First-principles data

We ran harmonic transition-state theory on RPBE//rev-vdW-DF2 on Cl elimination from adsorbed Si2Cl6 to adsorbed SiCl2SiCl3 on Si-terminated NiSi2(111) already carrying 7.8 Cl/nm² (1.15 nm² of surface per periodic cell) (remark: the surface itself rearranges; the layer rearranges into a higher form than its reference, and a lower one may exist; the saddle is mainly another motion than the bond's breaking; may be too fast, as any rise to the separated fragments isn't counted) and found that its log10 of the reactive uptake coefficient at 300 °C, excluding site blocking by the layer is -46.5.